DFT results

| compound | symmetry | system | functional | result |
|---|---|---|---|---|
| C11b HfPd2 | - | (001) facet | r2SCAN meta-GGA | surface energy γ 1.70 J/m^2 |
| ZrSn3S6 | Pm, No. 6 | - | r2SCAN+rVV10 | cell volume per atom 25.2 Å^3/atom |
| W2As3 | C2/m | (100) surface | RPBE | E_ads(H) from RPBE 0.21 eV; E_ads(S) from RPBE -0.24 eV; ΔE_H* − ΔE_S* (RPBE) 0.45 eV |
| KTlCuCl3 | Cmcm, No. 63 | - | PET-MAD corrected by rev-vdW-DF2, by classical dynamics | log₁₀ σ_Cu (ionic, 600 K, perfect crystal, MD with DFT-corrected potential, value or upper limit) -2.11 S/cm |